First-principles data

Formula	Space group	System	Functional	Isotropic ¹³C hyperfine coupling a [MHz]	Axial ¹³C hyperfine coupling b (A∥ = a + 2b) [MHz]	Net spin on the atom (in its Voronoi cell) [electrons]
4H-SiC	P63mc	Cd on Si's site, 4H polytype, charge 0, spin 1, on the hexagonal site of Si, about Cs symmetry, nucleus: C with 3 Si at 1.84 to 1.86 Å and 1 Cd at 2.20 Å, with the most spin, mean of 3 alike	DD-PBE0 on HSE06 geometries	14.8	17.9	0.387
diamond (carbon)	-	Al_{C}–Cᵢ, charge 0, spin 1/2, about C1 symmetry, nucleus: C with 4 C at 1.49 to 1.55 Å, 2.24 Å from the atom with the most spin	DD-PBE0 on HSE06 geometries	33.2	3.91	0.030